Simulation summary

H$_{2}$O(ads) on Rh(211) precovered with cyclopentadienyl (Cp) groups at 1.7 per nm² (1.78 nm² surface supercell) was studied in r2SCAN+rVV10//rev-vdW-DF2 (remark: the same calculation in rev-vdW-DF2 missed its lab check on clean surfaces; the search may have missed a lower arrangement of the layer; the slab's lower magnetic state isn't used; the clean surface's cell may differ in width), where its change in E$_{ads}$ with respect to the pristine surface (positive = less strongly bound) equals 0.02 eV.
MoOCl3 adsorbed on Mo(110) precovered with 10.7 Si per nm² (1.12 nm² cell) was studied in RPBE//rev-vdW-DF2 (remark: the same calculation in rev-vdW-DF2 missed its lab check on clean surfaces; the surface itself rearranges; an adsorbed state may be short-lived; it may split as it lands), where its change in E$_{ads}$ with respect to the pristine surface (positive = less strongly bound) equals 2.53 eV.
Within RPBE//rev-vdW-DF2, Ru(dmpd)2 adsorbed on Ru(10-15) precovered with 5.9 CO per nm² (1.69 nm² cell, dmpd: 2,4-dimethylpentadienyl) (remark: the same calculation in rev-vdW-DF2 missed its lab check on clean surfaces; an adsorbed state may be short-lived; it binds differently on the clean surface) is found to have a change in E$_{ads}$ with respect to the pristine surface (positive = less strongly bound) of 2.67 eV.
Si3H8 adsorbed on Co/Si-terminated CoSi(100) precovered with 1.3 iPr-amd per nm² (1.56 nm² cell, iPr-amd: N,N'-diisopropylacetamidinate) was studied in optB88-vdW//rev-vdW-DF2 (remark: the same calculation in rev-vdW-DF2 missed its lab check on clean surfaces; an adsorbate has partly split; an adsorbed state may be short-lived; it may split as it lands; the clean surface's cell may differ in width), where its change in E$_{ads}$ with respect to the pristine surface (positive = less strongly bound) equals 0.21 eV.
Within rev-vdW-DF2, WOCl$_{4}$ on silicon-terminated tetragonal WSi$_{2}$(112) with a pre-existing CH$_{3}$ coverage of 4.8 per nm² (1.24 nm² surface supercell) (remark: this method missed its lab check on clean surfaces; includes a transfer of charge that depends on the cell, and is probably overstated; an adsorbed state may be short-lived; it binds differently on the clean surface) is found to have a change in E$_{ads}$ with respect to the pristine surface (positive = less strongly bound) of 1.55 eV.
Within r2SCAN+rVV10//rev-vdW-DF2, SiHI$_{2}$ adsorbed on the silicon-terminated (112) face of tetragonal MoSi$_{2}$ already covered with 8.1 chlorine atoms per square nanometer (1.24 nm² surface supercell) (remark: the same calculation in rev-vdW-DF2 missed its lab check on clean surfaces; the surface itself rearranges; the layer rearranges into a higher form than its reference, and a lower one may exist; an adsorbed state may be short-lived; the layer has a lower arrangement that the search missed; may include a further rebuilding of the surface) is found to have a change in E$_{ads}$ with respect to the pristine surface (positive = less strongly bound) of 1.85 eV.
Within RPBE//rev-vdW-DF2, SiCl$_{4}$ on Ni/Si-terminated NiSi(111) with preadsorbed acac (1.9 nm⁻²) (1.54 nm² cell, acac: acetylacetonate) (remark: the same calculation in rev-vdW-DF2 missed its lab check on clean surfaces; the clean surface's cell may differ in width) is found to have a change in E$_{ads}$ with respect to the pristine surface (positive = less strongly bound) of 0.04 eV.
SiH$_{3}$CH$_{3}$ on Si-terminated CoSi$_{2}$(111) with 5.4 Co atoms per nm² preadsorbed (1.12 nm² surface supercell) was studied in RPBE//rev-vdW-DF2 (remark: the same calculation in rev-vdW-DF2 missed its lab check on clean surfaces; an adsorbed state may be short-lived; it may split as it lands; it binds differently on the clean surface), where its change in E$_{ads}$ with respect to the pristine surface (positive = less strongly bound) equals -1.12 eV.
Ir(hfac)(CO)2 adsorbed on Ir(211) precovered with 2.2 B per nm² (1.82 nm² cell, hfac: hexafluoroacetylacetonate) was studied in rev-vdW-DF2 (remark: this method missed its lab check on clean surfaces; an adsorbed state may be short-lived; it binds differently on the clean surface), where its change in E$_{ads}$ with respect to the pristine surface (positive = less strongly bound) equals 0.86 eV.
CH$_{2}$C(CH$_{2}$)NC adsorbed on Ni-terminated δ-Ni$_{2}$Si(100) (axes b < a < c) precovered with 8.6 SiCl per nm² (1.05 nm² surface supercell) was studied in rev-vdW-DF2 (remark: this method missed its lab check on clean surfaces; the layer has a lower arrangement that the search missed; it binds differently on the clean surface), where its change in E$_{ads}$ with respect to the pristine surface (positive = less strongly bound) equals 3.46 eV.
adsorbed AlCl₃ on Me-amd-precovered (3.0 nm⁻²) Al/Ni-terminated NiAl(110) (1.64 nm² cell, Me-amd: N,N'-dimethylacetamidinate) was studied in optB88-vdW//rev-vdW-DF2 (remark: the same calculation in rev-vdW-DF2 missed its lab check on clean surfaces; the clean surface's cell may differ in width), where its change in E$_{ads}$ with respect to the pristine surface (positive = less strongly bound) equals 0.82 eV.
Within rev-vdW-DF2, Si$_{3}$H$_{8}$ on Si-terminated Mo$_{3}$Si(110) with 7.4 Br atoms per nm² preadsorbed (1.35 nm² surface supercell) (remark: this method missed its lab check on clean surfaces; it may split as it lands; it binds differently on the clean surface) is found to have a change in E$_{ads}$ with respect to the pristine surface (positive = less strongly bound) of 1.77 eV.